DFT results

1. C on Si's site with added F near the interface of nitrided SiO2 on the polar faces of 4H-SiC, 5.8 Å into the 4H-SiC from interface 1, the Si face, (0001), of 4H-SiC against nitrided SiO2: HISS (remark: one site in one model; shallow levels aren't counted) most stable defect charge state at the valence-band edge of 4H-SiC 1 e, stable charge state for EF at the 4H-SiC conduction band minimum -1 e